InCuSrSe3 (space group P2_1/m, #11), (010) surface plane, 10.1 Å film by DFT-HSE06 => surface energy σ 0.4 J m-2
L21 Ni2MgSb, (110) surface plane, 10.8 Å film by DFT (LDA) (remark: doubtful: it includes the strain energy of another functional's geometry) => surface energy σ 1.0 J m-2
Zn2CdTe3 (space group Cmc2_1, #36), (100) surface plane, 13.1 Å film by DFT-PBEsol => surface energy σ 0.3 J m-2
GaAg6Au5 (space group Immm, #71), (001) surface plane, 11.9 Å film by HISS (remark: doubtful: it includes the strain energy of another functional's geometry) => surface energy σ 0.9 J m-2
Ni2Sr2As2N (space group C2/m, #12), (010) surface plane, 4.0 Å film by HSEsol (remark: doubtful: it includes the strain energy of another functional's geometry) => surface energy σ 0.9 J m-2
MnTiSb (space group P6_3/mmc, #194), (11-20) surface plane, 9.0 Å film by PET-OMat-S (machine-learned potential) => surface energy σ 0.8 J m-2
Zn3Au4Ni (space group P4/mmm, #123), (110) surface plane, 6.6 Å film by DFT-HSE06 (remark: doubtful: it includes the strain energy of another functional's geometry) => surface energy σ 0.9 J m-2
PdCo2 (space group P-62m, #189), (10-10) surface plane, 3.9 Å film by CHGNet 0.3.0 (machine-learned potential) => surface energy σ 1.4 J m-2
HgCd4Se5 (space group I-4m2, #119), (100) surface plane, 4.3 Å film by DFT-HSE06 => surface energy σ 0.2 J m-2
MoVNb2 (space group Fm-3m, #225), (110) surface plane, 4.5 Å film by SevenNet-0 (machine-learned potential) => surface energy σ 2.4 J m-2
Ru2IrCo (space group P-6m2), (11-20) surface, 4.0 Å film by DFT-PBEsol => surface energy σ 3.4 J m-2
Bi2HgCaBa (space group Cmc2_1, #36), (010) surface plane, 9.3 Å film by MS-PBEl (remark: doubtful: it includes the strain energy of another functional's geometry) => surface energy σ 0.4 J m-2
MgCa2Sr2 (space group I4/mmm, #139), (110) surface plane, 11.7 Å film by MACE-MPA-0 (machine-learned potential) => surface energy σ 0.4 J m-2
Ti2Ta2Zn (space group Fmmm), (100) surface, 6.9 Å film by MACE-MPA-0 (machine-learned potential) => surface energy σ 1.9 J m-2
InGa3AlP5 (space group Imm2), (100) surface, 3.9 Å film by DFT-HSE06 (remark: doubtful: it includes the strain energy of another functional's geometry) => surface energy σ 0.6 J m-2
TiTaSi2 (space group R-3m, #166), (11-20) surface plane, 3.6 Å film by PET-OMat-S (machine-learned potential) => surface energy σ 1.7 J m-2